When the reaction SiH4(g) → SiH3* + H* (dissociative adsorption; SiH3 goes to the N atom and H to the Al atom) at two bonded surface atoms (bare Al and bare N) on clean AlN(10-10) surface (surface supercell of 1.23 nm²) is calculated with transition-state theory on HSE06-D3(BJ)//r²SCAN+rVV10 (remark: r2SCAN+rVV10 missed its lab check on barriers), the lg(r/s⁻¹) per free surface site, gas → TS, 1 Torr, 1350 °C is 4.6 and the lg(r/s⁻¹) per free surface site, gas → TS, 1 Torr, 1600 °C is 4.4.